Simulation summary

HSE06+D3(BJ) predicts that a neutral N vacancy defect (Vac_N) in willemite-II silicon nitride (space group I4̄3d, #220) (28-atom cell) has a calculated width of the largest electronic gap close to EF of 2.463 eV, a calculated electronic gap between occupied and empty levels of 0.000 eV, a net spin magnetic moment per cell of 1 Bohr magnetons and a maximum local spin moment of 0.097 Bohr magnetons. As measured, undoped Si3N4 (amorphous) has a band gap of 5.0 eV (298 K). PBEsol predicts that a Co atom occupying a Fe lattice site (Co_Fe) in marcasite iron disulfide (1 in 8) (remark: doubtful) has a calculated width of the largest electronic gap close to EF of 0.618 eV.